With HSE, we obtain for a S-on-O substitution (S<sub>O</sub>) in MgO (charge +1, spin 1/2, about D2h symmetry, nucleus: Mg with 6 O at 2.10 to 2.11 Å, 3.63 Å from the atom with the most spin, mean of 4 alike) (remark: the isotropic part lacks core polarization) a ²⁵Mg principal hyperfine coupling constant of smallest magnitude of 0.36 MHz, an intermediate-magnitude principal value of the ²⁵Mg hyperfine tensor of 0.55 MHz and a ²⁵Mg principal hyperfine coupling constant of largest magnitude of 0.61 MHz.